Calculations on a shorted BaTiO3-based FeCAP (P4mm phase, (001) orientation) with Pt(001) electrodes (17 cation planes thick, ending in TiO2, fcc Pt strained to fit the film, abrupt single-domain model, with Al in place of all the outermost cations at its top interface, polarized toward the top interface, reached by spontaneous reversal from the opposite polarity, planes counted from the interface that the polarization points away from) with r²SCAN+rVV10 (remark: not checked against measurements) yield a layer-resolved density of states at EF for cation layer 1 of 0.12 per eV per cation, a layer-resolved density of states at EF for cation layer 2 of 0.0082 per eV per cation, a layer-resolved density of states at EF for cation layer 3 of 0.011 per eV per cation, a layer-resolved density of states at EF for cation layer 4 of 0.00024 per eV per cation, a layer-resolved density of states at EF for cation layer 5 of 0.0011 per eV per cation and a layer-resolved density of states at EF for cation layer 6 of 1.5e-05 per eV per cation. With rev-vdW-DF2//r²SCAN+rVV10, we obtain for the reaction Si3H8(g) → SiH(SiH3)2* + H* (dissociative adsorption; SiH(SiH3)2 goes to the Ge rest atom and H to the Ge adatom) at an adatom and the nearest rest atom (bare Ge and bare Ge) on clean Ge(111)-2x2, adatom model (surface cell area 1.66 nm²) (remark: not checked against measurements) a precursor-state adsorption energy before reaction (negative = bound) of -0.46 eV and a ΔE_rxn from the separated reactants to the product of -0.25 eV.